Calculated properties

## SrAu₄Al in Cmcm
DFT-r2SCAN results
reflectivity for light of wavelength 450 nm: 71 %
reflectivity for light of wavelength 550 nm: 76 %
reflectivity for light of wavelength 633 nm: 76 %
reflectivity for light of wavelength 650 nm: 76 %

## SrPtGa₂Si in Imm2
DFT-r2SCAN results
reflectivity for light of wavelength 450 nm: 55 %
reflectivity for light of wavelength 550 nm: 54 %
reflectivity for light of wavelength 633 nm: 48 %
reflectivity for light of wavelength 650 nm: 49 %

## Pt2ZnAl in P4/mmm
DFT-r2SCAN results
reflectivity for light of wavelength 450 nm: 43 %
reflectivity for light of wavelength 550 nm: 48 %
reflectivity for light of wavelength 633 nm: 57 %
reflectivity for light of wavelength 650 nm: 58 %

## MgZrPt in Pnma
DFT-r2SCAN results
reflectivity for light of wavelength 450 nm: 45 %
reflectivity for light of wavelength 550 nm: 44 %
reflectivity for light of wavelength 633 nm: 47 %
reflectivity for light of wavelength 650 nm: 48 %